Calculated properties

crystal  space group  system  theory  remark  result  experimental value
cubic Hf4N  Pm-3m, #221  -  r²SCAN  -  ρ_calc 13.38 g/cm³; ⟨dNN⟩ 2.430 Å; lattice parameter a 4.487 Å; Hf-site bond distance averaged over the first neighbor shell 2.863 Å  -
hexagonal NaCaP  P-62m, #189  -  LDA  -  incompressibility 50 GPa  -
tetragonal CaPdAlSi2  I-4m2, #119  +3.6% isotropic strain within the (100) plane  LDA  -  computed bandgap 0.0 eV  -
CaBeAsH  P3m1  -  DSH  -  computed minimum direct band gap 3.274 eV  -
tetragonal NbTiZnIn  P4mm, #99  -  GGA-PBEsol  -  ρ0λ within the basal plane 10.71 10⁻¹⁶ Ω m²; product of resistivity and electron mean free path along the c direction 45.42 10⁻¹⁶ Ω m²; Poisson's ratio νH in the Hill approximation 0.291; longitudinal acoustic velocity (polycrystalline average) 5.264 km/s; aggregate shear-wave velocity VS 2.858 km/s; ΘD (elastic) 370.0 K  -
tetragonal Nb3Te2  I4/mmm, #139  (001) biaxial strain, ε∥ = +2%, ε⊥ = 0  LDA (VWN)  -  DOS within ~0.2 eV of EF 0.555 states/eV per atom  -
trigonal V2Ni  P-3m1, #164  -  optB88-vdW  -  cell volume per atom 13 Å3/atom  -
trigonal CaAg2Te2  P-3m1, #164  -  MS2  -  effective mass of electrons 0.14 mₑ  -
rhombohedral tungsten disulfide  -  +1% axial strain in the [11-20] direction  HLE17  -  computed minimum direct band gap 1.695 eV  unstrained WS2 (3R, R3m): smallest direct gap = 2.06 eV (77 K, A exciton transition energy, exciton binding not added)
Cu2GeS2Te  Imm2  +2% uniaxial strain along [010]  PBEsol+D3(BJ)  -  strain energy Es 2.183 meV/atom; tension-positive uniaxial stress 1.782 GPa  -
tetragonal MgTi2Mo  P4/mmm, #123  -  HISS  -  computed bandgap 0.0 eV  -
Nd2AuZnSi2  P-6m2  at 6 GPa  GGA-PBEsol  -  lattice parameter a 4.219 Å; lattice constant c 7.633 Å; ρ_calc 8.569 g/cm³; ⟨dNN⟩ 2.652 Å; shortest Si–X distance (X in the first shell) 2.436 Å; maximum distance from Si to its first-shell neighbors 2.436 Å  -
rhombohedral In2Ga2PAs3  R3m, #160  P = 4 GPa  PET-OMAD-S (machine-learned potential)  without LO-TO splitting  top zone-centre optical mode 337 cm⁻¹  -
Ba3In4O9  R-3  -  GGA-PBEsol  -  incompressibility 117 GPa  -
tetragonal CsRb2KS2  P-4m2, #115  -  BLYP  -  G_VRH 6.15 GPa; polycrystalline Young's modulus (Hill) 16.06 GPa; elastic constant C11 21.61 GPa; elastic constant C12 12.63 GPa; elastic constant C13 7.30 GPa; elastic constant C33 26.69 GPa  -
CoPSe  P213  -  GGA-PBEsol  -  lowest Γ-point phonon frequency excluding acoustic modes (imaginary reported as negative) 158.9 cm⁻¹  -
tetragonal In3BSb4  I-42m, #121  -  HSE  -  ΔHf 0.0 eV/atom  -
tetragonal AuGaTe2  I-42d, #122  +1.2% axial strain in the [110] direction  MACE-MPA-0 (machine-learned potential)  without LO-TO splitting  top zone-centre optical mode 180 cm⁻¹  -
trigonal AgCu3Ga2  P3m1, #156  constrained to the AgCu3Al2 lattice  GGA-PBEsol  -  product of resistivity and electron mean free path along the c direction 9.667 10⁻¹⁶ Ω m²  -
CuAu-ordered GaAlAs2  P-4m2  -0.75% biaxial strain in the (100) plane  optPBE-vdW  -  strain energy Es 1.219 meV/atom; average in-plane stress (tensile positive) -1.042 GPa  -
tetragonal Ti3Cu4  I4/mmm, #139  +1% axial strain in the [001] direction  HSE  -  magnetic moment 0.1 μB/atom  -
monoclinic Pb5SSe4  C2/m, #12  -  PET-MAD-S 1.6 (machine-learned potential)  without LO-TO splitting  top zone-centre optical mode 177 cm⁻¹  -
rhombohedral NiAlO3  R-3, #148  -  r²SCAN  -  ΔHf -2.1 eV/atom  -
NbTe  P-6m2  -  r²SCAN+SOC  -  DOS within ~0.4 eV of EF 0.655 states/eV per atom  -